Computed values

With MACE-MPA-0 (machine-learned potential), we obtain for Sc2Zn5Cd in Amm2 a formation energy of -0.28 eV atom⁻¹.

With MACE-MPA-0+D3(BJ) (machine-learned potential), we obtain for Ga4Se3S in P63mc, #186 a formation energy of -0.63 eV atom⁻¹.

Calculations on KF2H in R-3m, #166 with GGA-PBEsol yield a formation energy of -2.33 eV atom⁻¹. In experiments on KF2H (I4/mcm), the formation enthalpy is -927.7 kJ/mol (298.15 K).

With HSE06 hybrid DFT, we obtain for Cu5Al6 in Immm, #71 a formation energy of -0.16 eV atom⁻¹.

With PET-OMat-S (machine-learned potential), we obtain for SnMoS2Se2 in P-3m1 (remark: doubtful: it includes the strain energy of another functional's geometry) a formation energy of -0.33 eV atom⁻¹.

With GGA-PBEsol, we obtain for SrRu2Ga5 in Immm a formation energy of -0.33 eV atom⁻¹.

With WC, we obtain for HfRuSi in Pnma, #62 (remark: doubtful: it includes the strain energy of another functional's geometry) a formation energy of -0.93 eV atom⁻¹.

Calculations on Ge7SiC4 in P3m1 with SCAN yield a formation energy of 0.61 eV atom⁻¹.

Calculations on Y2Cr2B3 in C2/m with RPA@r2SCAN yield a formation energy of -0.16 eV atom⁻¹.

Calculations on Hg3ZnSTeSe2 in Amm2, #38 with DFT-LDA yield a formation energy of -0.27 eV atom⁻¹.

Calculations on L12 Pt3Ag in Pm-3m with r2SCAN meta-GGA yield a formation energy of 0.01 eV atom⁻¹.

Calculations on KScIn2Br6 in R3, #146 with DFT-LDA (remark: doubtful: it includes the strain energy of another functional's geometry) yield a formation energy of -1.74 eV atom⁻¹.